DFT results

Task: estimate the DD-RSH-CAM result for Ca3TeC3 [P-6m2].
Answer: absorption edge at α = 10 μm⁻¹ 2.978 eV, reflectance at 589 nm 19.63 %, real refractive index (589 nm) 2.591, extinction coefficient at 589 nm 0.000, real refractive index (193 nm) 2.223 and extinction coefficient at 193 nm 1.414

Task: estimate the BEEF-vdW result for Ca₆SnSiNF [F-43m, no. 216].
Answer: absorption edge at α = 10 μm⁻¹ 1.005 eV, reflectance at 589 nm 40.38 %, real refractive index (589 nm) 3.558, extinction coefficient at 589 nm 1.759, real refractive index (193 nm) 0.917 and extinction coefficient at 193 nm 1.329

Task: estimate the DFT-PBEsol result for CuAlF₆ [R-3, no. 148].
Answer: absorption edge at α = 10 μm⁻¹ 1.349 eV, reflectance at 589 nm 36.50 %, real refractive index (589 nm) 1.785, extinction coefficient at 589 nm 1.868, real refractive index (193 nm) 1.251 and extinction coefficient at 193 nm 0.013

Q: What does DFT-PBEsol give for Ba₂Sr₂SnS₅ [Cm, no. 8]?
A: The absorption edge at α = 10 μm⁻¹ is 1.631 eV, the real refractive index (589 nm) is 2.433, the real refractive index (193 nm) is 1.947 and the extinction coefficient at 193 nm is 1.568.

Task: estimate the DFT-HSE06 result for Tl₃WO₃F₃ [R3, no. 146] (remark: doubtful: it relaxed to a cell whose proportions differ from the given one's by over 8%).
Answer: absorption edge at α = 10 μm⁻¹ 4.924 eV, reflectance at 589 nm 10.31 %, real refractive index (589 nm) 1.946, extinction coefficient at 589 nm 0.000, real refractive index (193 nm) 2.299 and extinction coefficient at 193 nm 1.076

Task: estimate the rSCAN result for Hg₂MgBe₂Se₃Te₂ [Cm, no. 8].
Answer: absorption edge at α = 10 μm⁻¹ 2.307 eV, reflectance at 589 nm 28.33 %, real refractive index (589 nm) 3.243, extinction coefficient at 589 nm 0.310, real refractive index (193 nm) 2.024 and extinction coefficient at 193 nm 2.142

Q: What does rev-vdW-DF2 give for AgGaP₂SeS₅ [P1, no. 1]?
A: The absorption edge at α = 10 μm⁻¹ is 2.422 eV, the reflectance at 589 nm is 30.14 %, the real refractive index (589 nm) is 3.422, the extinction coefficient at 589 nm is 0.200, the real refractive index (193 nm) is 2.424 and the extinction coefficient at 193 nm is 2.138.

Q: What does DD-PBE0 give for SrY₂F₈ [C2/m, no. 12]?
A: The absorption edge at α = 10 μm⁻¹ is 12.98 eV, the reflectance at 589 nm is 3.377 %, the real refractive index (589 nm) is 1.450, the extinction coefficient at 589 nm is 0.000, the real refractive index (193 nm) is 1.497 and the extinction coefficient at 193 nm is 0.000.

Q: What does HSEsol give for orthorhombic LaLuO₃?
A: The absorption edge at α = 10 μm⁻¹ is 6.673 eV, the reflectance at 589 nm is 12.05 %, the real refractive index (589 nm) is 2.064, the extinction coefficient at 589 nm is 0.000, the real refractive index (193 nm) is 2.714 and the extinction coefficient at 193 nm is 0.015.

Q: What does DFT-r2SCAN give for Sr₄PbO₆ [R-3c, no. 167]?
A: The absorption edge at α = 10 μm⁻¹ is 3.427 eV, the reflectance at 589 nm is 12.94 %, the real refractive index (589 nm) is 2.123, the extinction coefficient at 589 nm is 0.000, the real refractive index (193 nm) is 2.153 and the extinction coefficient at 193 nm is 1.316.

Q: What does DFT-r2SCAN give for ZrFe2Sn [Fm-3m]?
A: The absorption edge at α = 10 μm⁻¹ is 1.044 eV, the real refractive index (589 nm) is 4.356, the real refractive index (193 nm) is 1.705 and the extinction coefficient at 193 nm is 2.244.

Task: estimate the BEEF-vdW result for Rb₁₀CuAuO₄Te₂ [I4/mmm, no. 139].
Answer: absorption edge at α = 10 μm⁻¹ 2.328 eV, reflectance at 589 nm 16.04 %, real refractive index (589 nm) 2.324, extinction coefficient at 589 nm 0.155, real refractive index (193 nm) 0.952 and extinction coefficient at 193 nm 0.857

Task: estimate the BEEF-vdW result for Cs₃TlCd₂Ti₂O₈ [P-4, no. 81].
Answer: absorption edge at α = 10 μm⁻¹ 3.599 eV, reflectance at 589 nm 12.65 %, real refractive index (589 nm) 2.104, extinction coefficient at 589 nm 0.000, real refractive index (193 nm) 1.678 and extinction coefficient at 193 nm 1.173

Task: estimate the N12-SX result for MgBeGe2P4 [C2].
Answer: absorption edge at α = 10 μm⁻¹ 2.950 eV, reflectance at 589 nm 27.87 %, real refractive index (589 nm) 3.237, extinction coefficient at 589 nm 0.001, real refractive index (193 nm) 2.109 and extinction coefficient at 193 nm 2.847

Q: What does r²SCANh give for Na₃PS₄ [Pmn2₁, no. 31]?
A: The absorption edge at α = 10 μm⁻¹ is 5.057 eV, the reflectance at 589 nm is 9.771 %, the real refractive index (589 nm) is 1.909, the extinction coefficient at 589 nm is 0.000, the real refractive index (193 nm) is 2.210 and the extinction coefficient at 193 nm is 0.918.

Task: estimate the DFT-r2SCAN result for cubic BaSnO₃ [Pm-3m, no. 221].
Answer: absorption edge at α = 10 μm⁻¹ 5.484 eV, reflectance at 589 nm 14.08 %, real refractive index (589 nm) 2.196, extinction coefficient at 589 nm 0.089, real refractive index (193 nm) 2.623 and extinction coefficient at 193 nm 0.508
Experimentally, it has a refractive index of 2.07.

Task: estimate the DFT-r2SCAN result for ZnTe [C222].
Answer: absorption edge at α = 10 μm⁻¹ 2.432 eV, reflectance at 589 nm 36.24 %, real refractive index (589 nm) 4.018, extinction coefficient at 589 nm 0.158, real refractive index (193 nm) 1.292 and extinction coefficient at 193 nm 2.366
When ZnTe (F-43m) is measured, the refractive index is 2.7 (n_infinity, electronic long-wavelength limit).

Task: estimate the DFT-HSE06 result for MgCd₄BeS₃Te₃ [Cm, no. 8].
Answer: absorption edge at α = 10 μm⁻¹ 3.416 eV, reflectance at 589 nm 20.56 %, real refractive index (589 nm) 2.659, extinction coefficient at 589 nm 0.034, real refractive index (193 nm) 2.317 and extinction coefficient at 193 nm 1.799

Q: What does DFT-HSE06 give for Pb8Se3TeS4 [Pm]?
A: The absorption edge at α = 10 μm⁻¹ is 1.794 eV, the reflectance at 589 nm is 45.64 %, the real refractive index (589 nm) is 4.979, the extinction coefficient at 589 nm is 0.943, the real refractive index (193 nm) is 0.823 and the extinction coefficient at 193 nm is 1.628.

Q: What does DFT-r2SCAN give for CuMoO₄ [C2/c, no. 15]?
A: The absorption edge at α = 10 μm⁻¹ is 2.518 eV, the reflectance at 589 nm is 25.05 %, the real refractive index (589 nm) is 2.973, the extinction coefficient at 589 nm is 0.286, the real refractive index (193 nm) is 1.901 and the extinction coefficient at 193 nm is 0.895.

Task: estimate the DFT-r2SCAN result for CaPbMoO₅ [Imm2, no. 44].
Answer: absorption edge at α = 10 μm⁻¹ 3.006 eV, reflectance at 589 nm 15.21 %, real refractive index (589 nm) 2.279, extinction coefficient at 589 nm 0.000, real refractive index (193 nm) 2.018 and extinction coefficient at 193 nm 0.928

Q: What does DFT-PBEsol give for BaIn₂O₄ [P2₁/m, no. 11]?
A: The absorption edge at α = 10 μm⁻¹ is 3.396 eV, the reflectance at 589 nm is 14.35 %, the real refractive index (589 nm) is 2.219, the extinction coefficient at 589 nm is 0.000, the real refractive index (193 nm) is 2.371 and the extinction coefficient at 193 nm is 0.826.

Task: estimate the DFT-PBEsol result for SrCdH4F8 [F222].
Answer: absorption edge at α = 10 μm⁻¹ 6.650 eV, reflectance at 589 nm 3.685 %, real refractive index (589 nm) 1.475, extinction coefficient at 589 nm 0.000, real refractive index (193 nm) 1.717 and extinction coefficient at 193 nm 0.109

Task: estimate the DFT-r2SCAN result for Li2HfTiRh2Pb2 [P-4m2].
Answer: absorption edge at α = 10 μm⁻¹ 1.594 eV, reflectance at 589 nm 55.16 %, real refractive index (589 nm) 5.321, extinction coefficient at 589 nm 2.742, real refractive index (193 nm) 1.170 and extinction coefficient at 193 nm 2.431

Task: estimate the DFT-PBEsol result for La₂OSe₂ [Cmcm, no. 63].
Answer: absorption edge at α = 10 μm⁻¹ 2.464 eV, reflectance at 589 nm 30.11 %, real refractive index (589 nm) 3.414, extinction coefficient at 589 nm 0.237, real refractive index (193 nm) 1.943 and extinction coefficient at 193 nm 1.998

Q: What does SCAN+rVV10 give for Mg₂NH [Fd-3m, no. 227]?
A: The absorption edge at α = 10 μm⁻¹ is 3.397 eV, the reflectance at 589 nm is 17.20 %, the real refractive index (589 nm) is 2.414, the extinction coefficient at 589 nm is 0.085, the real refractive index (193 nm) is 1.825 and the extinction coefficient at 193 nm is 1.470.

Task: estimate the DFT-PBEsol result for CoCuCr₂O₈ [C2/m, no. 12].
Answer: absorption edge at α = 10 μm⁻¹ 0.633 eV, real refractive index (589 nm) 2.735, extinction coefficient at 589 nm 1.482 and real refractive index (193 nm) 1.623

Q: What does DFT-r2SCAN give for SnPb₅S₃Te₂Se [Cm, no. 8]?
A: The absorption edge at α = 10 μm⁻¹ is 1.557 eV, the reflectance at 589 nm is 52.43 %, the real refractive index (589 nm) is 5.614, the extinction coefficient at 589 nm is 1.860, the real refractive index (193 nm) is 0.991 and the extinction coefficient at 193 nm is 1.577.

Q: What does DFT-PBEsol give for BaSrMgH₆ [P3m1, no. 156]?
A: The absorption edge at α = 10 μm⁻¹ is 3.346 eV, the reflectance at 589 nm is 17.99 %, the real refractive index (589 nm) is 2.473, the extinction coefficient at 589 nm is 0.000, the real refractive index (193 nm) is 1.658 and the extinction coefficient at 193 nm is 1.652.

Q: What does DFT-HSE06 give for Li₄CaBi₂ [C2/m, no. 12]?
A: The absorption edge at α = 10 μm⁻¹ is 2.076 eV, the reflectance at 589 nm is 41.69 %, the real refractive index (589 nm) is 4.580, the extinction coefficient at 589 nm is 0.528, the real refractive index (193 nm) is 0.772 and the extinction coefficient at 193 nm is 1.989.

Task: estimate the DFT-PBEsol result for S_O (2-fold site) in In₆TeO₁₂ [R-3, no. 148] (S doping level: 4.17%).
Answer: absorption edge at α = 10 μm⁻¹ 2.822 eV, reflectance at 589 nm 18.39 %, real refractive index (589 nm) 2.482, extinction coefficient at 589 nm 0.200, real refractive index (193 nm) 2.260 and extinction coefficient at 193 nm 0.796

Task: estimate the LAK result for pyrochlore Sc₂Si₂O₇ [Fd-3m, no. 227].
Answer: absorption edge at α = 10 μm⁻¹ 5.433 eV, reflectance at 589 nm 11.24 %, real refractive index (589 nm) 2.009, extinction coefficient at 589 nm 0.000, real refractive index (193 nm) 2.449 and extinction coefficient at 193 nm 0.961
Measurements on Sc2Si2O7 (C2/m) find a refractive index of 1.785 (at 589 nm, middle principal value).